{"formula": "Ag12Sn3Sb", "sg": "Pmm2, #25", "case": "uniaxially strained by -4.5% along [100], zero transverse strain", "xc": "GGA-PBEsol", "density of states within about 0.4 eV of the Fermi energy [states/eV per atom]": 0.239, "strain energy per atom [meV atom⁻¹]": 20.10, "uniaxial stress (tension positive) [GPa]": -8.363}
{"formula": "HfTi2MoSi4", "sg": "Pmm2, #25", "xc": "GGA-PBEsol", "V/N [A^3/atom]": 15.1}